Calculated properties

Calculations on WC-type molybdenum monocarbide with r²SCAN yield a ρ_ph(300 K) in the ab plane of 7.832 μΩ·cm, a phonon-limited resistivity along the c axis at 300 K of 10.14 μΩ·cm, a total EPC strength λ of 0.182 and an electronic MFP λ_e (T = 300 K) of 22.61 nm. Measurements on MoC (fcc, Fm-3m) find a resistivity of 49 μΩ cm. Measurements on MoC (hexagonal) find a resistivity of 50 μΩ cm. Measurements on MoC (phase not stated) find an electron–phonon coupling constant of 0.67.
With GGA-PBEsol, we obtain for Nb4Si2CN in P-3m1 (on the lattice of Nb4Al2CN) a ρ_ph(300 K) in the ab plane of 31.19 μΩ·cm, a phonon-limited resistivity along the c axis at 300 K of 82.49 μΩ·cm, a total EPC strength λ of 0.847 and an electronic MFP λ_e (T = 300 K) of 2.928 nm.